First-principles data

amorphous InGaZnO4 (a-InGaZnO4), O atom (bonded to 1 In, 2 Ga and 1 Zn; 2.58 Å from the defect) at an O vacancy holding one H (charge +1; as H on metal; the missing O was bonded to 2 In and 1 Ga; nearest metals Ga at 1.8 Å, In at 2.2 Å, In at 3.0 Å, Ga at 3.7 Å and Ga at 3.7 Å) by HSE06 on r2SCAN geometries (remark: such values missed their lab check; a learned potential made the glass; the sign means little, as η is near 1) → quadrupole coupling C_Q of ¹⁷O -3.94 MHz